r2SCAN (VASP) gives Nb substituting for Sc at the (111) coherent twin boundary in cubic Al₃Sc (No. 221) (twinned by reflection) a Bader charge of Nb (on the site nearest the fault plane) of -0.2 e, a shortest Nb-Al distance (on the site nearest the fault plane) of 2.850 Å, a displacement of Nb off its site (on the site nearest the fault plane) of 0.00 Å, a Bader charge of Nb (far from the fault) of -0.3 e, a shortest Nb-Al distance (far from the fault) of 2.860 Å and a displacement of Nb off its site (far from the fault) of 0.00 Å. DFT (r2SCAN) predicts that substitutional Nb solute on the Ru site at the (0001) growth fault (I1) in hexagonal Ru (No. 194) has a Bader charge of Nb (on the site nearest the fault plane) of 1.30 e, a distance from Nb to its nearest atom (on the site nearest the fault plane) of 2.698 Å, a Bader charge of Nb (far from the fault) of 1.31 e, a distance from Nb to its nearest atom (far from the fault) of 2.668 Å and a relaxation volume (far from the fault) of 4.0 Å³.